Calculated properties

| formula | space group | system | theory | computed energy gap [eV] |
|---|---|---|---|---|
| Cr2TaNbC4 | R-3m | (11-20) surface, 6.1 Å film | DFT-HSE06 | 0.00 |